Simulation summary

Q: What does GGA-PBEsol give for Mn4Pt2CuAg (space group C222) (remark: not the ground state)?
A: The energy of mixing ΔE_mix (reference states: Mn2PtCu and Mn2PtAg, both in space group I-4m2) is 12.19 meV/atom, the Poisson's ratio (Hill) is 0.322, the polycrystalline P-wave velocity is 4.465 km/s, the aggregate shear-wave velocity VS is 2.289 km/s and the ΘD (elastic) is 316.1 K.